Rb₂ReI₆ (rubidium rhenium iodide) (Fm3̄m) was studied in r2SCAN (remark: not the ground state; doubtful), where its electron effective mass equals 1.03 m_e.
Lu substituting for Sc in Sc3C2 (R-3c) (1 in 18) was studied in r2SCAN, where its substitution energy equals 0.2 eV.